DFT results

Within r2SCAN meta-GGA, Pt$_{2}$AlCrO$_{8}$ (space group Immm, #71) is found to have a ΔE$_{f}$ of -1.5 eV per atom.
Within r2SCAN+rVV10, ordered Hg$_{0.5}$Zn$_{0.5}$Se (space group Cm, #8) is found to have a ΔE$_{f}$ of -0.5 eV per atom.
Within r2SCAN+rVV10, LiOH·H2O (space group C2/m) is found to have a ΔE$_{f}$ of -1.4 eV per atom. When it is measured, the formation enthalpy is -188.77 kcal/mol for LiOH(H2O) (single crystal, 298 K).
Within r2SCAN+U, K3FeO3 (space group C2/m) is found to have a ΔE$_{f}$ of -1.6 eV per atom.
Mg$_{2}$PdO$_{4}$ (space group Cmmm, #65) was studied in r2SCAN meta-GGA, where its ΔE$_{f}$ equals -2.0 eV per atom.
SrLaMnNbO$_{6}$ (space group Pc, #7) was studied in r2SCAN+U, where its ΔE$_{f}$ equals -3.2 eV per atom.
Rh$_{2}$UO$_{6}$ (space group P4$_{2}$/mnm, #136) was studied in r2SCAN meta-GGA, where its ΔE$_{f}$ equals -2.0 eV per atom.
Within r2SCAN meta-GGA, praseodymium oxybromide (PrOBr) (space group P4/nmm, #129) is found to have a ΔE$_{f}$ of -3.1 eV per atom.
BaPtP (space group P2$_{1}$3, #198) was studied in r2SCAN meta-GGA, where its ΔE$_{f}$ equals -1.3 eV per atom.
AuSiP (space group R3m, #160) was studied in r2SCAN meta-GGA, where its ΔE$_{f}$ equals -0.2 eV per atom.
Sr$_{4}$Ti$_{3}$Nb$_{2}$O$_{15}$ (space group R$\bar{3}$m, #166) was studied in r2SCAN meta-GGA, where its ΔE$_{f}$ equals -3.3 eV per atom.
Within r2SCAN+rVV10, KAg2TaSe4 (space group Ama2) is found to have a ΔE$_{f}$ of -0.7 eV per atom.
CaCu$_{3}$Rh$_{4}$O$_{12}$ (space group Im$\bar{3}$, #204) was studied in r2SCAN meta-GGA, where its ΔE$_{f}$ equals -1.1 eV per atom.
Within r2SCAN+rVV10, ordered CdSe$_{0.8}$S$_{0.2}$ (space group P3m1, #156) is found to have a ΔE$_{f}$ of -0.7 eV per atom.
Ag$_{2}$Mo$_{3}$Te$_{3}$O$_{16}$ (space group C2, #5) was studied in r2SCAN meta-GGA, where its ΔE$_{f}$ equals -1.5 eV per atom.
La$_{2}$Pt$_{2}$O$_{5}$ (space group P4$_{2}$/m, #84) was studied in r2SCAN meta-GGA, where its ΔE$_{f}$ equals -2.4 eV per atom.